DFT results

| compound | symmetry | case | theory | remark | result | measured |
|---|---|---|---|---|---|---|
| Ca4Sb2N | #139 | - | a learned potential, which relaxed it where DFT didn't | - | volume of the structure optimised with an ML potential alone 25.79 Å³ per atom; formation energy after relaxation with a machine-learned potential only -1.096 eV/atom; energy above hull (E_hull) from relaxation with only a machine learning interatomic potential 68 meV/atom | - |
| La-Lu-Pd-Ag compound La2Lu3Pd2Ag2 | #139 | - | DFT (r2SCAN) | - | ρ_calc 9.48 g/cm3; E_coh 4.39 eV/atom; DOS(EF) 0.782 per eV per atom | - |
| CrBa2S2Br2 | #139 | - | hybrid DFT (HSE06) | - | theoretical VBM–CBM gap 2.7 eV | - |
| radium cerium oxide RaCeO3 | #221 | - | DFT (r2SCAN) | - | cell volume per atom 18 Å³ per atom | - |
| KSi2P3 | #15 | - | r2SCAN+rVV10 with independent particles and HSE06's gap | - | electronic contribution to the relative permittivity at the independent-particle level 7.63; variation of the optical absorption onset with polarisation 0.05 eV; maximum theoretical power conversion efficiency (PCE) of a solar absorber layer 500 nm thick 10.6 %; absorption coefficient at 589 nm 0.12 per μm | - |
| GeTe | Pmn21 | - | r2SCAN with independent particles and optB86b-vdW's gap | - | electronic contribution to the relative permittivity at the independent-particle level 43.56; variation of the optical absorption onset with polarisation 0.17 eV | GeTe (R3m): electronic permittivity = 36 (295 K) |
| InSiTe3 | #148 | - | an independent-particle absorption spectrum (r2SCAN, shifted to HSE06's gap) | by direct transitions alone, 0.19 eV above the indirect gap | optical absorption edge taken at α = 1 μm⁻¹ 1.40 eV | - |
| ScS2C2N2Cl | #12 | - | r2SCAN+D4 | - | magnetization M 0.0 μB per atom | - |
| L10 AlTi | - | - | DFT (r2SCAN) | - | ρ_calc 3.86 g/cm3; energy relative to competing phases -22 meV/atom; E_coh 4.58 eV/atom; DOS(EF) 0.76 per eV per atom | AlTi (L1_0, P4/mmm): cohesive energy = 4.51 eV per atom; AlTi (γ, tetragonal, P4/mmm): density = 3.84 g/cm³ |
| cesium magnesium tin antimonide CsMg4SnSb2 | #123 | wavelength: 633, thickness: 10 | r2SCAN, for the best-conducting or the mean polarisation | - | lowest plasmon resonance energy (max-conductivity or avg. polarization) 10.40 eV | - |
| lithium phosphide LiP5 | #38 | - | DFT (r2SCAN) | - | ρ_calc 1.93 g/cm3; E_coh 3.26 eV/atom; DOS(EF) 0.044 per eV per atom | - |
| lead oxide PbO | #198 | - | DFT (r2SCAN) | - | pressure coefficient of the mean refractive index 43.40 10⁻³ per GPa; largest stress-optical coefficient 25.59 per TPa; maximum M2 (longitudinal acoustic mode) 115.88 10⁻¹⁵ s³/kg; largest Brillouin scattering figure of merit n⁷p²/ρv 745 10⁻⁹ m² s/kg | - |